Computed values

* Nb3Ti (space group No. 225): r²SCAN (remark: without LO-TO splitting) top zone-centre optical mode 214 1/cm
* NiNbTi (space group No. 46): SevenNet-0 (machine-learned potential) (remark: without LO-TO splitting) top zone-centre optical mode 288 1/cm
* BiCaO2I (space group No. 107): r²SCAN (remark: without LO-TO splitting) top zone-centre optical mode 445 1/cm
* ScCuTe2 (space group No. 160): MACE-MPA-0 (machine-learned potential) (remark: without LO-TO splitting) top zone-centre optical mode 244 1/cm
* GaAgPd2 (space group No. 123): GGA-PBEsol (remark: without LO-TO splitting) top zone-centre optical mode 223 1/cm
* SnCu4 (space group No. 87): r²SCAN (remark: without LO-TO splitting) top zone-centre optical mode 201 1/cm
* Mo2HfSi6 (space group No. 21): GGA-PBEsol (remark: without LO-TO splitting) top zone-centre optical mode 414 1/cm
* Sc2RuZn2 (space group I4/mmm): GGA-PBEsol (remark: without LO-TO splitting) top zone-centre optical mode 309 1/cm
* GaNi2In (space group No. 123): SevenNet-l3i5 (machine-learned potential) (remark: without LO-TO splitting) top zone-centre optical mode 193 1/cm
* Y2CS (space group No. 160): PET-OMAD-S (machine-learned potential) (remark: without LO-TO splitting) top zone-centre optical mode 480 1/cm
* Ti5Si (space group No. 155): SevenNet-0 (machine-learned potential) (remark: without LO-TO splitting) top zone-centre optical mode 333 1/cm
* YSc3InN5 (space group Imm2): PET-OMAD-S (machine-learned potential) (remark: without LO-TO splitting) top zone-centre optical mode 614 1/cm
* GaRh2Mn (space group No. 225), under uniaxial strain of +0.75% in the [001] direction: GGA-PBEsol (remark: without LO-TO splitting) top zone-centre optical mode 241 1/cm
* FeCuP (space group P4/nmm): r²SCAN (remark: without LO-TO splitting) top zone-centre optical mode 425 1/cm
* Al2GaSbAs2 (space group No. 44): r²SCAN (remark: without LO-TO splitting) top zone-centre optical mode 353 1/cm
* LiNa3Cs2SbAs (space group No. 6): r²SCAN (remark: without LO-TO splitting) top zone-centre optical mode 279 1/cm